Simulation summary

Crystal	System	Functional	Remark	ΔE_seg of the lowest-energy segregation site vs. the most stable bulk Ir site (negative = favourable) [eV]
Mo at the Σ5 (210)[001] symmetric tilt grain boundary in fcc Ir	1.21 solute atoms per nm²	PBEsol	the same calculation in r2SCAN missed its lab check	-0.09